Computed values

At the HSE06+D3(BJ) level, the (111) surface of antifluorite Mg2Ge (Fm-3m) (7.3 Å film) shows an electron affinity (EA) of 2.45 eV.
According to GGA-PBEsol, the (001) face of rocksalt ScN (film 6.8 angstroms in thickness) has an electron affinity (EA) of 3.48 eV.
According to HSEsol, the (11-20) surface of Pb2STe (R-3m) (8.9 Å film) has an electron affinity (EA) of 3.44 eV.
According to HSE06@PBE, the (10-10) surface of Ge3Si (P63mc) (10.4 Å film, hydrogen-capped) has an electron affinity (EA) of 3.38 eV.
At the GGA-PBEsol level, the (010) face of GaAl$_{2}$P$_{2}$As (Imm2) (film 11.7 angstroms in thickness) shows an electron affinity (EA) of 4.36 eV.
According to GGA-PBE, the (010) face of brookite (TiO$_{2}$) (film 13.9 angstroms in thickness) has an electron affinity (EA) of 5.46 eV. In the lab, TiO2 (rutile, P42/mnm) shows an electron affinity of 4 eV.
According to LAK, the (001) face of scheelite-type BiAsO$_{4}$ (film 8.7 angstroms in thickness) has an electron affinity (EA) of 4.23 eV.
At the r²SCAN level, the (11$\bar{2}$0) face of SnSi$_{3}$ (P3m1) (H-capped slab of thickness 6.0 Å) shows an electron affinity (EA) of 2.95 eV.